DFT results

- Zn3CdSSe2Te in Cm: PBEsol electron effective mass 0.09 m_e
- Hf2Ta2CN3 in P3m1: r2SCAN density of states within about 0.2 eV of the Fermi energy 0.362 states/eV per atom
- Sc6Bi4SeS in C2/m: HSE06 atomic volume 24 Å³ per atom
- CaZn3Ge in P4mm: PBEsol C33 141.5 GPa, C44 50.29 GPa, orientationally averaged unscreened plasma frequency 5.386 eV, unscreened plasma energy in the basal plane 5.449 eV, Drude plasma frequency for light polarized along c 5.257 eV, (ρλ)_avg over directions 15.89 10⁻¹⁶ Ω m²